Simulation summary

- a free-standing (101) film of 8 cation layers cut from polar orthorhombic (Pca21) HfO2, polar axis c, with 3 NH3 taken up on each face per 36 Å² cell: r2SCAN+rVV10 (remark: not checked against measurements; it may have no barrier to the lower form; only metastable) mean bond length in cation layer 7 (counted from the polarization's positive face) 2.116 Å, mean bond length in cation layer 8 (counted from the polarization's positive face) 2.116 Å
- slab model of the tetragonal Hf0.5Zr0.5O2 (112) surface (P42/nmc, free-standing, 8 cation layers), 3.6 x 3.6 x 5.2 Å reference cell for hkl, interleaved Hf and Zr planes, top and bottom surfaces each with 1 HF adsorbed per 37 Å² cell: r2SCAN+rVV10 (remark: not checked against measurements; it may have no barrier to the lower form; sensitive to the arrangement of H; only metastable) mean bond length in cation layer 7 (counted from the face with the higher vacuum level) 2.108 Å, mean bond length in cation layer 8 (counted from the face with the higher vacuum level) 2.074 Å
- a free-standing (101) film of 8 cation layers cut from polar orthorhombic (Pca21) ZrO2, polar axis c, with 1 × (O replaced by 2 F) on each face per 37 Å² cell, faces named by its polarization as cut: r2SCAN+rVV10 (remark: not checked against measurements; the film left that phase as it relaxed, and what it became depends on the search) mean bond length in cation layer 7 (counted from the polarization's positive face) 2.135 Å, mean bond length in cation layer 8 (counted from the polarization's positive face) 2.087 Å